benzaldehyde adsorbed on hydroxylated monoclinic ZrO2(-111), with 4.5 bridging OH per nm², coverage 0.75 per nm², intact by HSE06-D3//r²SCAN+rVV10 (remark: not checked against measurements; a bond of the surface opens) → adsorption energy (negative if bound) -1.64 eV
α-cristobalite SiO2(101) with 4.9 single silanols per nm², adsorbed product of the step O-Mo(NtBu)2(NMe2)* + H → O-Mo(NtBu)2* + HNMe2 (earlier: Mo(NtBu)2(NMe2)2 binds at O-H and loses NMe2 as HNMe2), coverage 0.61 per nm² by r²SCAN on r²SCAN+rVV10 geometries (remark: the product may have lower forms) → shift of the vacuum level by the adsorbate (relative to the adsorbate-free surface) -0.45 eV
a-InGaZnO4 cooled at a rate of 3 × 10¹² K/s, Zn atom (neighbours O at 2.02, 2.06, 2.07 and 2.12 Å; H at 1.72 Å; nearest metal Zn at 2.82 Å; 1.72 Å from the defect) at an O vacancy holding one H (charge +1; as H on metal; the missing O was bonded to 2 Ga and 1 Zn; nearest metals Ga at 1.8 Å, Ga at 2.0 Å, Zn at 2.7 Å, Zn at 2.9 Å and Zn at 3.2 Å) by r2SCAN (remark: not checked against measurements; a learned potential made the glass; without the cell's charged background, about 0.2 eV higher per unit of positive charge; with the core hole its sign may differ) → initial-state Zn 1s binding-energy shift (relative to its element's mean in the defect-free film) 0.20 eV, initial-state Zn 1s binding-energy shift (relative to the same atom without the defect) -0.18 eV
SrTiO3 (perovskite, 4 f.u. cell, 1 Hf in place of Ti), (001) film, +3% biaxial strain, space group P2, pseudocubic axes with a ≤ b, single domain, T = 0 K, constant strain by LDA (remark: the same calculation in r2SCAN+rVV10 missed its lab check; for one orientation of the dopants; the cell is polar, so this may be a frozen ferroelectric's response; its symmetry isn't settled; omits the quantum motion that keeps real SrTiO3 non-polar) → permittivity between fields of ±1 MV/cm (normal to the film) 95.9, polarization induced by 1 MV/cm (normal to the film) 8.40 μC/cm², energy density stored at 1 MV/cm (normal to the film) 3.35 J/cm³
c-Si, vanadium at a substitutional site, growth conditions chosen to minimise the dopant's formation energy, chemical potentials of -1.39 eV (V) and 0 eV (Si) referenced to the elements by r²SCAN with HSE06 band edges (remark: not checked against measurements) → formation energy with Fermi level at valence band top (charge +1) 3.97 eV, formation energy with Fermi level at valence band top (charge -1) 4.45 eV, formation energy with Fermi level in mid gap 3.88 eV
bimolecular oxidative-addition reaction between IrCl(CO)3(g) and Si2H6(g) producing Ir(SiH3)2Cl(CO)3(g) by ωB97M-V//ωB97X-D3(BJ) → Eckart tunneling factor at the highest transition state (100 °C) 1, Eckart tunneling factor at the highest transition state (200 °C) 1, Eckart tunneling factor at the highest transition state (300 °C) 1, Eckart tunneling factor at the highest transition state (400 °C) 1
bis(1-dimethylamino-2-methyl-2-propoxo)nickel adsorbed on bare Cu(111), not dissociated, surface concentration 0.67E14 cm-2 by r²SCAN+rVV10 (remark: partly dissociated, with a bond stretched by over 18%) → deformation energy of the surface 0.24 eV, deformation energy of the adsorbate 3.79 eV, interaction energy of the deformed adsorbate and surface -5.80 eV, nonlocal dispersion term of the adsorption energy -1.25 eV
Ni(iPr-amd)2 adsorbed on Ni-terminated δ-Ni2Si(100) (axes b < a < c), iPr-amd: N,N'-diisopropylacetamidinate by optB88-vdW//rev-vdW-DF2 (remark: the same calculation in rev-vdW-DF2 missed its lab check) → adsorption energy (negative if bound) -3.41 eV, formation energy (against Ni(s), CH4(g), NH3(g) and H2(g)) 11.26 eV
unimolecular decomposition of SiHFI2(g) to SiFI2(g) and H(g) by B2GP-PLYP-D3(BJ)//ωB97X-D3(BJ) (remark: not checked against measurements) → bond dissociation energy at 0 K 3.62 eV
otherwise hydrogen-covered silicon (110) surface, reaction Ge2H6(g) → GeH3* + GeH3* (dissociative adsorption) at two bonded surface atoms (bare Ge and bare Ge), A = 1.25 nm² per surface cell by r²SCAN+rVV10 → zero-point correction to the activation barrier (from the adsorbed state) -0.06 eV, zero-point correction to the transition-state energy (relative to the separated reactants) -0.05 eV, zero-point correction to the adsorption energy before reaction 0.01 eV
gaseous SnCl2(NHMe2), name: dichloro(dimethylamine)tin by ωB97M-V without VV10//ωB97X-D3(BJ) (remark: not checked against measurements) → mean static electronic polarizability 16.1 Å³
(CH3)3CNH2 adsorbed on W(110) by detailed balance with unit sticking on r²SCAN+rVV10//rev-vdW-DF2 (remark: the same calculation in rev-vdW-DF2 missed its lab check on binding energies) → log10 of the desorption rate constant in s⁻¹ (200 °C) 0.7, log10 of the desorption rate constant in s⁻¹ (300 °C) 3.5, log10 of the desorption rate constant in s⁻¹ (400 °C) 5.5
single gas-phase pair of neutral Si and Ca atoms, pair potential normalized to the Coulomb repulsion of the bare nuclei, lowest electronic state obtained by scalar-relativistic r²SCAN (remark: not checked against measurements) → screening function (0.45 Å apart) 0.100, screening function (0.5 Å apart) 0.0827, screening function (0.6 Å apart) 0.0593, screening function (0.7 Å apart) 0.0452, screening function (0.8 Å apart) 0.0354, screening function (0.9 Å apart) 0.0271
W5Si3 in I4/mcm, off-center O on W's site, the 16k W site by LAK + defect scattering theory (remark: not checked against measurements; spin-orbit coupling would change it) → residual resistivity in the dilute limit (averaged over directions) 54.1 μΩ cm per at.%
amorphous In-Ga-Zn oxide (In:Ga:Zn = 5:1:6), Zn atom (with a share of the trapped electrons; neighbours O at 1.93, 2.08 and 2.13 Å; nearest metal Zn at 2.46 Å; 1.64 Å from the defect) at an O vacancy holding one H (charge -1; as H on metal; the missing O was bonded to 1 In and 3 Zn; nearest metals Zn at 1.6 Å, Zn at 1.8 Å, In at 2.0 Å, Zn at 2.2 Å and Zn at 3.1 Å) by r2SCAN (remark: a learned potential made the glass; it may ionize in a larger cell; metals trap two of the electrons, and in HSE06 such forms are almost never as stable as charge +1) → gain of s electrons in the atom's sphere (relative to the same atom without the defect) 0.10
gaseous Ru(dmae)3, dmae: 2-dimethylaminoethoxo by PBE0-D3(BJ) → dipole moment 3.25 D, HOMO energy -4.50 eV, theoretical HOMO-LUMO gap 3.82 eV, zero-point energy 1153.6 kJ/mol, standard entropy at 298 K 619 J/(mol K), harmonic wavenumber of the strongest infrared band 2917 cm-1
the gas-phase dissociative ionization e⁻ + Ta(NtBu)(OH)3 → Ta(NtBu)(OH)2⁺ + OH + 2 e⁻ by PBE0-D3(BJ)//ωB97X-D3(BJ) (remark: not checked against measurements) → thermochemical threshold energy at 0 K 12.16 eV
zinc-blende-type AlN alloyed with Er at a cation fraction of 16.7%, zero stress, one Al40Er8N48 special quasirandom structure (SQS) by r²SCAN+rVV10 (remark: not checked against measurements) → energy relative to the wurtzite phase 78.6 meV per formula unit
wurtzite AlN in P63mc, As substituting for Al, direction-averaged, q = +2, n_def = 1e20 cm⁻³, carrier-phonon scattering not included by r²SCAN + T-matrix and Boltzmann transport (remark: this method missed its lab check on dopants that give free carriers; the defect's scattering is probably a little low) → lattice thermal conductivity at 200 K 277 W/(m K), lattice thermal conductivity at 400 K 136 W/(m K), lattice thermal conductivity at 600 K 93.6 W/(m K)
polar Pca2₁ phase of HfO2 with 6.25 cat.% Ce, (111) film, -2% epitaxial strain, one Hf30Ce2O64 SQS supercell by PBEsol (remark: not checked against measurements) → lattice constant a 5.196 Å, lattice constant b 5.015 Å, lattice constant c 5.047 Å
Ir(111), with a quarter layer of O in fcc hollows (2×2), C atom (in C14H17Ru; bonded to H, 2 C and Ru; one of 8 alike) of the adsorbed product of the step Ru(EtCp)2 → C14H17Ru* + H* (Ru(EtCp)2 dissociates at a C-H bond of an ethyl's CH3), coverage 0.98 per nm² by RPBE ΔSCF on r²SCAN+rVV10 geometries (remark: its lab check passed, but had no case like this; the product may have lower forms; the hole is probably overscreened in this small cell; a charge-transfer final state, so the main line may lie higher) → core-level C 1s binding energy (from the Fermi level, calibrated to one measured line) 284.19 eV
the gas-phase dissociative ionization e⁻ + N2H → N2 + H⁺ + 2 e⁻, parent molecule: diazenyl radical by ωB97M-V//ωB97X-D3(BJ) (remark: not checked against measurements; the neutral has a lower form) → thermochemical threshold energy at 0 K 13.16 eV
the aqueous cleavage of the Ge-O bond of GeH3-OH by HF2⁻, 3 further explicit waters, etchant at 1 mol/L, associative path by ωB97M-V/SMD//B3LYP-D4 (remark: this method missed its lab check) → electronic energy of the reactant complex relative to the separated reactants -30.9 kJ/mol, electronic energy of the intermediate relative to the separated reactants (adduct) -35.9 kJ/mol, electronic energy of the product complex relative to the separated reactants -48.1 kJ/mol
wurtzite Al0.67Sc0.33N containing 8.33 at.% yttrium relative to total cations, ε = +2% (biaxial), (0001) film, Al28Sc16Y4N48 SQS supercell, collective wurtzite-to-wurtzite inversion via the layered-hexagonal geometry by r2SCAN (remark: not checked against measurements) → switching barrier 128.3 meV per formula unit, energy of the reversed state relative to the start, with the dopants left in place 2.9 meV per formula unit